## Ti2Be17 [R-3m], r2SCAN structure
LAK results
ballistic conductance per area (across the (0001) plane): 0.409 ×10¹⁵ S/m²
ballistic conductance per area (across the (10-10) plane): 0.433 ×10¹⁵ S/m²
ballistic conductance per area (across the (11-20) plane): 0.425 ×10¹⁵ S/m²
ballistic conductance per area (across the (10-11) plane): 0.423 ×10¹⁵ S/m²

## tetragonal (P42/nmc) phase of HfO2 doped with Al on 6.25% of cation sites, with 1.56% of the O sites vacant for charge compensation, coherent with the (111) plane of the polar phase at +2% biaxial strain, in its own most stable orientation, one SQS supercell (Hf30Al2O63)
r2SCAN meta-GGA results
remark: not checked against measurements; the tetragonal cell is distorted, and is tetragonal only on average
shortest edge of the pseudocubic cell: 5.077 Å
middle edge of the pseudocubic cell: 5.084 Å
longest edge of the pseudocubic cell: 5.251 Å

## the aqueous oxidation of the Ge-Si bond of Ge(OSiH3)3-SiH3 (a cluster model of SiGe under its native oxide) by peracetic acid, 3 further explicit waters, etchant at 1 mol/L, multistep oxidation
r2SCAN-D4/SMD//B3LYP-D4 results
remark: this method missed its lab check
Gibbs energy of the reactant complex relative to the separated reactants (25 °C): 21.4 kJ/mol
Gibbs energy of the first intermediate relative to the separated reactants (with the bond whole, 25 °C): 24.0 kJ/mol
Gibbs energy of the second transition state relative to the separated reactants (Ge-Si breaks and H transfer, 25 °C): 25.2 kJ/mol
Gibbs energy of the second intermediate relative to the separated reactants (with the bond broken and nothing in its place, 25 °C): -8.5 kJ/mol
Gibbs energy of the third transition state relative to the separated reactants (2 Ge-O bonds form and O-O breaks, 25 °C): 4.1 kJ/mol
Gibbs energy of the product complex relative to the separated reactants (25 °C): -412.1 kJ/mol

## α-quartz silica, interstitial Fe diffusion, path: the lowest for long-range travel along one line, charge +1
r2SCAN meta-GGA results
remark: not checked against measurements
migration barrier: 0.12 eV
migration volume (positive if pressure raises the barrier): -3.5 Å³

## low-density amorphous InGaZnO4 (4.75 g/cm³), Zn atom (bonded to 4 O; 2.50 Å from the defect) at interstitial H (charge -1; as a hydroxyl; nearest metals Zn at 2.5 Å, In at 2.6 Å, Zn at 2.6 Å, In at 3.0 Å and Zn at 3.0 Å)
r2SCAN meta-GGA results
remark: such values missed their lab check; a learned potential made the glass; it may ionize in a larger cell; metals trap two of the electrons, and in HSE06 such forms are almost never as stable as charge +1
quadrupole coupling C_Q of ⁶⁷Zn: -34.0 MHz
field-gradient asymmetry η: 0.32

## TiN(100), bare before modification, with each of 8.4 N per nm² replaced by 2 O, in-plane supercell area: 0.71 nm2
r2SCAN+rVV10 results
remark: a rebuilt layer, which a real surface needn't reach
work function: 3.59 eV
change in work function from the unmodified surface: 0.78 eV

## gaseous TaCl(NH2)⁺, cation of: amidochlorotantalum
ωB97M-V//ωB97X-D3(BJ) results
remark: a ground state's spin is unsure
ground-state spin multiplicity: 3

## an isolated pair of neutral Co and Os atoms, lowest electronic state found
scalar-relativistic r2SCAN results
energy of the next electron configuration found above the lowest (0.35 Å apart): 0.53 eV
energy of the next electron configuration found above the lowest (0.4 Å apart): 0.01 eV
energy of the next electron configuration found above the lowest (0.45 Å apart): 0.36 eV
energy of the next electron configuration found above the lowest (0.5 Å apart): 0.78 eV
energy of the next electron configuration found above the lowest (0.7 Å apart): 0.26 eV
energy of the next electron configuration found above the lowest (0.8 Å apart): 0.70 eV

## free-standing ZrO2 slab (parent phase: tetragonal P42/nmc, orientation: (101), cation layers: 5), orientation referred to a 3.6 Å × 3.6 Å × 5.2 Å cell, in-plane strain ε_xx = ε_yy = -3%, uncovered faces
r2SCAN+rVV10 results
remark: not checked against measurements
surface energy (mean of both faces, relative to the equally strained crystal): 1.3 J/m2
energy relative to the bulk monoclinic (P21/c) phase without strain: 436.3 meV per cation
energy of the equally strained crystal that it was cut from relative to the bulk monoclinic (P21/c) phase without strain: 82.2 meV per cation
magnitude of the difference between its faces' vacuum levels: 0.01 eV

## Cl_O defect in a-In-Ga-Zn-O with a cation ratio of In:Ga:Zn = 4:2:3, charge -1, as a chloride ion, with two electrons trapped near it, with Cl bonded to Ga at 2.31 Å, Zn at 2.63 Å, Zn at 2.73 Å, In at 2.90 Å
r2SCAN meta-GGA results
remark: a learned potential made the glass; in a larger cell the conduction band may take its electrons
highest harmonic wavenumber of the defect's atoms, with the host held: 257 cm-1
Bader charge of that Cl: -0.68 e

## cyclo[C(C(C)(CH3))CCC(CH)CHCH]* + O* → cyclo[C(C(C)(CH3))CCC(C)CHCH]* + OH* on Ru(0001)
harmonic transition-state theory on r2SCAN+rVV10//rev-vdW-DF2 results
remark: the same calculation in rev-vdW-DF2 missed its lab check on barriers
log10 of the forward rate constant in s⁻¹ (200 °C, per site at unit coverages): -4.7
log10 of the forward rate constant in s⁻¹ (300 °C, per site at unit coverages): -1.5
log10 of the forward rate constant in s⁻¹ (400 °C, per site at unit coverages): 0.8
log10 of the backward rate constant in s⁻¹ (300 °C, per site at unit coverages): 3.8

## a-In–Ga–Zn–O with cation ratio In:Ga:Zn = 2:1:2, In atom (neighbours O at 2.09, 2.12, 2.20, 2.21 and 2.25 Å; nearest metal In at 3.09 Å; 2.49 Å from the defect) at an O vacancy holding two H (charge +1; as two H on metals; the missing O was bonded to 3 In and 1 Zn; nearest metals In at 2.0 Å, Zn at 2.1 Å, In at 2.3 Å, In at 2.5 Å and Zn at 3.6 Å)
LAK on r2SCAN geometries results
remark: a learned potential made the glass; the structure isn't a minimum in HSE06; this form is never the stable one in HSE06
net s spin on the atom (in its PAW sphere): -0.002 electrons
net p spin on the atom (in its PAW sphere): -0.001 electrons
net d spin on the atom (in its PAW sphere): 0.002 electrons

## O vacancy in the near-interface region of SiO2 on polar-face 4H-SiC, depth 5.3 Å in a-SiO2 from interface 2 with the C face (000-1) of 4H-SiC, site with 2 Si neighbours
r2SCAN meta-GGA results
remark: one site in one model; the same calculation in HSE06 missed its lab check
effective correlation energy U (charge +1): -1.16 eV

## RuCp2 adsorbed on a free monolayer of MoS2, with one top S in 16 missing, molecularly adsorbed at 0.72 per nm²
r2SCAN+rVV10 results
remark: the gap nearly closes, so it's sensitive to the cell and method
shortest nonbonded distance from adsorbate H to surface Mo: 3.37 Å

## HBr adsorbed on GaN(0001), with NH2 on three in four of the top Ga atoms and NH3 on the rest, coverage 0.95 per nm², reacted: split into Br (unbound) and H (on N), 1 Br-H bond opened
r2SCAN+rVV10 results
remark: not checked against measurements; the slab has an unscreened polarization field
reactive adsorption energy from the gas (negative if exothermic): -1.34 eV

## iridium [Fm-3m], solute W atoms
RPBE on r2SCAN geometries results
remark: the same calculation in r2SCAN missed its lab check on differences between solutes
equilibrium activation energy of diffusion by vacancies, from its most stable site: 4.45 eV

## the gas-phase dissociative electron attachment e⁻ + AlH3(thf) → AlH2(thf) + H⁻, thf: tetrahydrofuran
B2GP-PLYP-D3(BJ)//ωB97X-D3(BJ) results
remark: not checked against measurements
thermochemical threshold energy at 0 K: 3.13 eV

## Si2N2O [Cmc21], vacancy of N, net spin 0 μB at charge +1 and 1 μB at charge 0
r2SCAN meta-GGA results
remark: the same atoms are lower as another defect; such barriers missed their lab check, and real ones can be far lower
Marcus capture barrier (electron capture at charge +1): 0.70 eV
classical capture barrier from the configuration-coordinate curves (hole capture at charge 0): 0.32 eV
Marcus capture barrier (hole capture at charge 0): 0.18 eV

## single H substituting for one O in amorphous Ga–Zn oxide of composition Ga:Zn = 1:2, averaged over sites
HSE06 (relaxed in HSE06) results
remark: a learned potential made the glass; not checked against measurements; leaves out levels buried in the valence band, so may be too shallow; some of its traps are shallow in r2SCAN, and may ionise in a larger cell
filled Kohn-Sham defect level relative to the conduction band minimum (charge -1): -1.22 eV

## amorphous Si3N4 surface with 4.3 NH2 nm⁻² and 4.3 NH nm⁻², reaction N-[C4H8O]* + Hf(MeCp)2Me(OMe) → N-Hf(MeCp)2(OMe)* + [C4H8O]Me* (Hf(MeCp)2Me(OMe) = methoxo(methyl)bis(methylcyclopentadienyl)hafnium) at a full inhibitor layer of butanal (bound by butanal → C4H8O*; 0.9 per nm²), at a gas pressure of 10 Pa, in a 1.16 nm² simulation cell
transition-state theory on ωB97M-V//r2SCAN+rVV10 results
remark: not checked against measurements; a structure isn't fully relaxed; from a constrained structure, not a true saddle; its edge-sharing tetrahedra may be unusually reactive; one patch of a glass that a learned potential made; the slab has a lower form; with estimated vibrations
log10 of the rate constant of the reaction from the adsorbed state in s⁻¹ (250 °C): -35.4

## wurtzite AlN with Sc on 27.1% of the cation sites, (0001) film at 0% biaxial strain, one quasi-random Al35Sc13N48 cell, lowest unconstrained path found for polarization reversal in 48 formula units
HSE06 on r2SCAN+rVV10 geometries results
remark: not checked against measurements
switching barrier: 70.9 meV per formula unit

## 4H-silicon carbide, Si self-interstitial, M_tot = 0 μ_B at q = +4, M_tot = 1 μ_B at q = +3, metastable state at q = +3
HSE06 hybrid DFT results
remark: one charge is never the lowest (negative U); an unsure charge correction; from an extrapolated curve; such values missed their lab check
relaxation energy (charge +3, from the geometry of charge +4): 0.23 eV
Huang Rhys factor (charge +3, from the geometry of charge +4): 3.3

## the gas-phase ion-pair formation e⁻ + Ru(CO)4(SMe2) → Ru(CO)4⁻ + Me2S⁺ + e⁻
PBE0-D3(BJ)//ωB97X-D3(BJ) results
remark: not checked against measurements
thermochemical threshold energy at 0 K: 7.66 eV

## aqueous [InF3(H2O)4], pentagonal bipyramidal, singlet
ωB97M-V/SMD//B3LYP-D4 with no outer waters results
HOMO energy: -11.771 eV
LUMO energy (may be a diffuse state): 0.195 eV
continuum solvation energy: -189.1 kJ/mol
dipole moment: 7.77 D

## Si substituting for Co at the Σ3 (112)[1-10] symmetric tilt grain boundary in fluorite CoSi2, 2.89 solute atoms per nm²
r2SCAN + Landauer transport results
remark: this method missed its lab check on pure metals' clean boundaries; the solute changed the boundary's structure; may not be converged
specific resistance added to the clean boundary's: 0.12 fΩ m²
specific resistance: 1.83 fΩ m²
mean electron reflection probability: 59.8 %
Landauer conductance per area: 0.3266 ×10¹⁵ S/m²

## adlayer of vtms on Cu(111), 1.41 nm² cell, vtms: vinyltrimethylsilane, SiC5H12
r2SCAN+rVV10//rev-vdW-DF2 results
remark: not checked against measurements; at best metastable in rev-vdW-DF2
mean adsorption energy per adsorbate (negative if bound) (2.8 per nm²): -0.83 eV

## a-In–Ga–Zn–O with cation ratio In:Ga:Zn = 2:2:1, O atom (neighbours Ga at 1.84 Å (which has 4 O), In at 2.20 Å (6 O), In at 2.32 Å (6 O), In at 2.40 Å (5 O)), pristine structure from quench run 3, 1 eV line broadening, absolute energy scale set by the measured peak of ZnO
LAK with a full core hole on r2SCAN geometries results
remark: not checked against measurements; a learned potential made the glass
peak cross-section of the O K-edge absorption (1st of 3 peaks): 1.07 Mb
peak cross-section of the O K-edge absorption (2nd of 3 peaks): 0.99 Mb
peak cross-section of the O K-edge absorption (3rd of 3 peaks): 0.31 Mb

## a-HfO2 slab with 6.7 surface OH per nm², reaction O-H* + Hf(MeCp)2Me(OMe) → O-Hf(MeCp)2(OMe)* + CH4 (Hf(MeCp)2Me(OMe) = methoxo(methyl)bis(methylcyclopentadienyl)hafnium) at a full inhibitor layer of acetylacetone (enol) (bound by Hacac + OH* → C5H7O2* + H2O; 3.3 per nm²), at a gas pressure of 10 Pa, in a 1.19 nm² simulation cell
transition-state theory on HSE06-D3(BJ)//r2SCAN+rVV10 results
remark: not checked against measurements; a higher saddle may lie on the way; a spectator ligand has slipped on or left its metal; a surface atom is drawn up, over an unknown barrier; an unconfirmed saddle; one patch of a glass that a learned potential made; the separated products may be too high; with estimated vibrations
log10 of the net rate per site in s⁻¹, ignoring competing reactions (150 °C): -28.8
log10 of the net rate per site in s⁻¹, ignoring competing reactions (250 °C): -24.3
log10 of the net rate per site in s⁻¹, ignoring competing reactions (350 °C): -21.1

## aqueous cleavage of the In-O bond of In(OH)2(H2O)-OGa(OH)2(H2O) (a cluster model of an oxide of In, Ga, Zn or Sn, such as IGZO or ITO) by HCl, 3 extra explicit H2O, [preassociated etchant] = 1 M, via initial coordination of the entering group to the metal
ωB97M-V/C-PCM//B3LYP-D4 results
remark: this method missed its lab check; includes the metal's uptake of water; the metal may hold too few waters; forms with a further bridge, which can be much lower, were left out
Gibbs energy of the reactant complex relative to the separated reactants (25 °C): -116.3 kJ/mol
Gibbs energy of the first transition state relative to the separated reactants (In-Cl forms, 25 °C): -73.2 kJ/mol
Gibbs energy of the intermediate relative to the separated reactants (with the bond whole and a new group other than water on the metal, 25 °C): -139.2 kJ/mol
Gibbs energy of the second transition state relative to the separated reactants (In-O breaks, 25 °C): -97.0 kJ/mol
Gibbs energy of the product complex relative to the separated reactants (25 °C): -92.8 kJ/mol

## In-substituted Ga0.75Sc0.25N in the rocksalt structure (In cation-site fraction 16.7%), zero external stress, random alloy modelled by one Ga28Sc12In8N48 SQS
HSE06 on r2SCAN+rVV10 geometries results
remark: not checked against measurements
highest filled level relative to the wurtzite phase's (aligned at the anions): 0.52 eV
lowest empty level relative to the wurtzite phase's (aligned at the anions): -0.12 eV

## gaseous Ta(NEt2), name: (diethylamido)tantalum
CCSD(T)//ωB97X-D3(BJ) results
remark: not checked against measurements
vertical electron affinity: 0.20 eV
adiabatic electron affinity: 0.29 eV
anion vertical detachment energy: 0.35 eV

## the aqueous cleavage of the Y-O bond of Y(OH)2(H2O)-OSi(OH)3 (a cluster model of a silicate of Y) by HF2⁻, 3 further explicit waters, etchant at 1 mol/L, a path on which the metal first binds the new group
r2SCAN-D4/SMD//B3LYP-D4 results
remark: this method missed its lab check; includes the metal's uptake of water; the metal may hold too few waters; forms with a further bridge, which can be much lower, were left out
Gibbs energy of the reactant complex relative to the separated reactants (25 °C): -74.3 kJ/mol
Gibbs energy of the first transition state relative to the separated reactants (Y-F forms, 25 °C): -69.8 kJ/mol
Gibbs energy of the first intermediate relative to the separated reactants (with the bond whole and a new group other than water on the metal, 25 °C): -99.3 kJ/mol
Gibbs energy of the second transition state relative to the separated reactants (Y-F forms, 25 °C): -77.3 kJ/mol
Gibbs energy of the second intermediate relative to the separated reactants (with the bond whole and a new group other than water on the metal, 25 °C): -114.7 kJ/mol
Gibbs energy of the third transition state relative to the separated reactants (2 H transfers, 25 °C): -103.7 kJ/mol